DFT results

trigonal Hf4V3C3Cl7F (P3m1, trigonal)
functional: r2SCAN
density: 6.02 g/cm³
energy above competing phases: 69 meV/atom
cohesive energy: 5.66 eV/atom
states at Fermi level: 0.08 per eV per atom

Re5RuB12 (P-62m)
functional: r2SCAN
formation energy: -0.44 eV per atom

tetragonal BiO2F (P4/mmm, tetragonal)
functional: r2SCAN
spin polarisation of the current, negative for the minority spin: -4 %
lowest plasma frequency of any direction: 1.57 eV
highest plasma frequency of any direction: 3.85 eV
resistivity times mean free path: 31.9 10⁻¹⁶ Ω m²
resistivity times mean free path, along the best axis: 22.6 10⁻¹⁶ Ω m²
resistivity times mean free path, along the worst axis: 177.3 10⁻¹⁶ Ω m²

orthorhombic LuAlO3, temperature: 300
functional: Boltzmann equation in r2SCAN
mean lattice thermal conductivity in r2SCAN at 300 K: 11.21 W/(m K)
lattice thermal conductivity in its worst direction at 300 K by the Boltzmann equation in r2SCAN: 10.36 W/(m K)
ratio of the best direction's lattice thermal conductivity to the worst's at 300 K by the Boltzmann equation in r2SCAN: 1.13
mean width of the phonons, as a share of their frequency, in r2SCAN at 300 K: 1.4 %
share of the lattice thermal conductivity that is tunnelling between modes at 300 K by the Boltzmann equation in r2SCAN: 4.59 %
experimental value: thermal conductivity = 11 W/(m K) (perovskite, 298 K, undoped, average of literature values)

tetragonal Er2Cu2In (P4/mbm, tetragonal)
functional: linear response in r2SCAN
electron-phonon coupling λ: 0.56

trigonal Tl3InSb2Te2Se4 (P-3m1, trigonal)
functional: r2SCAN
remark: without LO-TO splitting
highest zone-center phonon frequency: 180 cm⁻¹

triclinic ordered W0.5Mo1.5O3 (P1, triclinic)
functional: r2SCAN+U
bulk modulus: 184 GPa

(001)-oriented tetragonal Li2MgGa surface (P4/nmm, tetragonal)
functional: r2SCAN
work function: 2.74 eV

(20-1)-oriented monoclinic Al3BS6 surface (Pc, monoclinic)
functional: r2SCAN
surface energy: 0.50 J/m²

tetragonal ZnBeSi2N4 (I-4, tetragonal)
functional: r2SCAN
volume: 9.3 Å³ per atom

TiNiSi (F-43m)
functional: r2SCAN
bulk modulus: 171 GPa

(013)-oriented monoclinic Pr2BC2 surface (C2/m, monoclinic)
functional: r2SCAN
surface energy: 1.28 J/m²

LaAlN2 (P31)
functional: HSE06
volume: 14.4 Å³ per atom

NaN (Pnma)
functional: r2SCAN
bulk modulus: 43 GPa

TiSn3O5 (R3)
functional: HSE06, on the structure from r2SCAN+rVV10, of the electrons alone, at long wavelengths
birefringence in HSE06: 0.013
refractive index in HSE06: 2.376

IrV7O16 (Cmmm)
functional: r2SCAN+U
density: 5.59 g/cm³
energy above competing phases: 18 meV/atom
states at Fermi level: 0.09 per eV per atom